PBE predicts that the (010) face of TiVSi$_4$ (titanium vanadium silicide) in Amm2 (7.0 Å thin film) has a work function of 4.5 eV.

PBE gives a (100)-oriented ordered Hf$_{0.8}$Zr$_{0.2}$C surface in C2/m (18.9 Å thin film) a work function of 3.9 eV.

LDA gives a (001)-oriented diamond cubic Si surface in Fd$\bar{3}$m (film thickness: 5.4 Å, termination: H) a surface energy relative to the bulk and H2 molecules of 0.165 J/m².

PBEsol gives intermetallic RuCuAl$_2$ in P4/mmm a density of states within about 0.2 eV of the Fermi level of 0.303 states/eV per atom and a mean Fermi velocity of 6.527 10⁵ m/s.

PBEsol gives a neutral Mn vacancy in MnB2 in P6/mmm (24-atom cell) a density of states within about 0.4 eV of the Fermi level of 0.322 states/eV per atom, a spin polarisation near the Fermi level of 18.94 %, a net spin moment of the cell of 3.813 μB and a largest spin moment on one atom of 2.244 μB.

PET-OMat-S (machine-learned potential) predicts that a two-dimensional structure of ZrSnSe$_4$ (zirconium tin selenide) in P2/m (1L) (remark: doubtful: it includes the strain energy of another functional's geometry) has a formation energy of -0.8 eV per atom.

PBEsol predicts that intermetallic CoNiCu$_2$Al$_6$ in P3m1 has a lowest optical phonon at the zone centre (negative if imaginary) of 102.9 cm⁻¹.

PBE gives a cadmium-for-indium substitution (CdIn) (site 2 of 2) in InGa$_2$N$_3$ (indium gallium nitride) in R3 (site fraction 1/4) a substitution energy of 2.2 eV.

PBEsol predicts that a neutral missing oxygen atom (VO) in low quartz (SiO$_2$) (supercell of 27 atoms) has a mean outward shift of the defect site's first shell of neighbours of -0.305 Å and a largest shift of a host atom of 0.514 Å.

r²SCAN+rVV10 gives a niobium-for-titanium substitution (NbTi) in geikielite (MgTiO$_3$) (Nb doping level: 12.5%) a net spin moment of the cell of 1 μB and a largest spin moment on one atom of 0.140 μB.

PBE gives In2PSb in R-3m an elastic constant C13 of 40.61 GPa, an elastic constant C33 of 85.24 GPa, an elastic constant C44 of 29.44 GPa, a Poisson's ratio (Hill average) of 0.337, a longitudinal speed of sound in a polycrystal of 3.638 km/s and a transverse speed of sound in a polycrystal of 1.804 km/s.

PBE gives an arsenic-for-antimony substitution (AsSb) in pyrite-type AuSb$_2$ (site fraction 1/16) a substitution energy of 0.2 eV.

PBE predicts that B1 N1 in F$\bar{4}$3m has a lattice constant a of 3.626 Å, a density of 3.459 g/cm³, a mean distance to the nearest neighbour of 1.570 Å and a shortest distance between two atoms of 1.570 Å. Measurements on it find a = 3.618 Å (zincblende) and a density of 3.48 g/cm³ (cubic, theoretical full density).

PBE gives a magnesium-for-zinc substitution (MgZn) in intermetallic Ag$_3$Zn$_2$ in R$\bar{3}$m (site fraction 1/14) a lattice constant a of 2.913 Å, a lattice constant c of 34.55 Å, a mean distance from the doped site to its 12 nearest neighbours of 2.883 Å and a change in volume per atom of 0.742 %.

HSE06@PBE gives a (110)-oriented zinc-blende ZnSe surface (12.2 Å thin film) a calculated band gap of 2.6 eV. In experiments on bulk ZnSe (F-43m), the band gap is 2.6 eV (0 K).

r2SCAN gives a (110)-oriented chalcopyrite CuGaSe$_2$ surface (3.9 Å thin film) an electron affinity of 3.6 eV. When CuGaSe2 (I-42d) is measured, the electron affinity is 4 eV.

PBE gives the (10-10) surface of SiSn in P63mc (11.1 Å film, hydrogen-capped) a distance between the film's outermost nuclei other than H of 8.554 Å and a shortest distance between two atoms other than H of 2.606 Å.

PBEsol predicts that ordered ZrSi$_{0.5}$Ge$_{0.5}$ in Pmn2$_1$ has a lattice constant a of 3.823 Å, a lattice constant b of 6.995 Å, a lattice constant c of 5.323 Å, a density of 6.606 g/cm³, a mean distance to the nearest neighbour of 2.630 Å and a shortest distance between two atoms of 2.539 Å.

PBE gives intermetallic RuCoCuAl$_3$ in Amm2 a density of states within about 0.2 eV of the Fermi level of 0.446 states/eV per atom, a spin polarisation near the Fermi level of -6.53 % and a largest spin moment on one atom of 0.432 μB.

PBEsol predicts that an aluminum-for-silicon substitution (AlSi) in Hf1 O4 Si1 in I$\bar{4}$m2 ((001) biaxial strain ε$_∥$ = +1% (ordered-cell indexing), 1 of 4 sublattice sites) has a net spin moment of the cell of 1 μB and a largest spin moment on one atom of 0.113 μB.

LDA predicts that the (001) face of MoGe$_2$ (molybdenum germanide) in Pnma (8.5 Å thin film) has a calculated band gap of 0.0 eV. Experimentally, bulk MoGe2 (phase not stated) has a band gap of 0 eV (metallic, no gap).

PET-MAD-S 1.6 (machine-learned potential) predicts that Ta$_2$NbW$_3$C$_5$ (tantalum niobium tungsten carbide) in P1 has a transverse speed of sound in a polycrystal of 3.195 km/s and an elastic Debye temperature of 472.6 K.

PBE gives a neutral zinc-on-tellurium antisite (ZnTe) in ordered ZnS$_{0.5}$Se$_{0.25}$Te$_{0.25}$ in Pm (supercell of 32 atoms) a calculated widest gap near the Fermi level of 0.702 eV and a calculated gap between filled and empty levels of 0.702 eV.

PBE predicts that a (110)-oriented intermetallic IrCo$_2$Ni surface in Pmmm (6.3 Å thin film) (remark: not the ground state) has a calculated band gap of 0.0 eV.

r2SCAN predicts that a (11$\bar{2}$0)-oriented As1 Co2 I1 surface in P$\bar{6}$m2 (5.4 Å thin film) (remark: doubtful: it includes the strain energy of another functional's geometry) has a surface energy of 0.4 J/m².

HSE03 predicts that the (110) face of altaite (PbTe) (9.1 Å thin film) has an electron affinity of 3.8 eV. Experimentally, PbTe (Fm-3m) has an electron affinity of 4.6 eV.

PBEsol predicts that Ta substituting for Nb in NbCo2 in Fd-3m (1 in 8) has a density of states within about 0.4 eV of the Fermi level of 1.497 states/eV per atom.

SevenNet-0 (machine-learned potential) gives a neutral Ni vacancy in LiNiAl2 in Fm-3m (32-atom cell, from the pure elements) a formation energy of 1.9 eV.

MEAM (force field) predicts that the neutral palladium self-interstitial (Pd$_{i}$) in fcc Pd (27-atom simulation cell, with respect to the elemental phases) has a formation energy of 7.1 eV.

PBEsol predicts that ordered BaHf$_{0.5}$Zr$_{0.5}$O$_3$ in P4/mmm has a lattice constant a of 4.169 Å and a lattice constant c of 8.339 Å.

PBE+D3(BJ) gives Ta$_2$MoWO$_{11}$ (tantalum molybdenum tungsten oxide) in R3m a density of 5.741 g/cm³, a mean distance to the nearest neighbour of 1.817 Å, a lattice constant a of 5.677 Å, a lattice constant c of 25.43 Å, a mean distance from Mo to its 4 nearest neighbours of 1.773 Å and a mean distance from W to its 4 nearest neighbours of 1.785 Å.

revTPSS gives a neutral Al-on-Sc antisite in Sc3AlN4 in P-43m (32-atom cell, from the pure elements) (remark: doubtful: it includes the strain energy of another functional's geometry) a formation energy of 0.6 eV.